Calculated properties

The (110) face of cubic TiIrPdCu [F-43m] (6.4 Å thick film) was studied in r²SCAN+SOC (remark: doubtful: it includes the strain energy of another functional's geometry), where its surface energy σ equals 2.05 J/m2. The (110) face of monoclinic Mg2PdAu8 [C2/m] (7.8 Å thick film) was studied in SevenNet-l3i5 (machine-learned potential), where its surface energy σ equals 0.92 J/m2. Within HSEsol, the (110) face of tetragonal VPdAu [I4mm] (3.9 Å thick film) (remark: doubtful: it includes the strain energy of another functional's geometry) is found to have a surface energy σ of 1.48 J/m2. The (110) face of monoclinic MnFeS3 [P2_1/m] (11.2 Å thick film) was studied in r2SCAN (remark: doubtful), where its surface energy σ equals 0.97 J/m2. The (100) face of orthorhombic Pt5Sn [Cmmm] (10.0 Å thick film) was studied in PBEsol, where its surface energy σ equals 1.77 J/m2. Within HSE12s, the (11-20) surface of PtPd5 [P-6m2] (8.2 Å film) (remark: doubtful: it includes the strain energy of another functional's geometry) is found to have a surface energy σ of 1.57 J/m2. The (101) face of tetragonal Ti5Rh4Pt [P4/mmm] (11.4 Å thick film) was studied in HISS (remark: doubtful: it includes the strain energy of another functional's geometry), where its surface energy σ equals 2.15 J/m2. The (010) face of monoclinic HgZn3Te4 [Cm] (8.7 Å thick film) was studied in PBEsol, where its surface energy σ equals 0.27 J/m2. Within HISS, the (110) face of tetragonal SrY4In5 [P4/mmm] (10.6 Å thick film) (remark: doubtful: it includes the strain energy of another functional's geometry) is found to have a surface energy σ of 0.81 J/m2. The (110) face of cubic RbNa2Bi [Fm-3m] (11.3 Å thick film) was studied in PBEsol, where its surface energy σ equals 0.28 J/m2. The (100) face of tetragonal Ag3Cu [P4/nmm] (4.3 Å thick film) was studied in r²SCAN+D3(BJ)-ATM, where its surface energy σ equals 1.41 J/m2. Within r²SCAN+rVV10, the (100) face of tetragonal SrIrCoB2 [I-4m2] (5.6 Å thick film) is found to have a surface energy σ of 2.27 J/m2.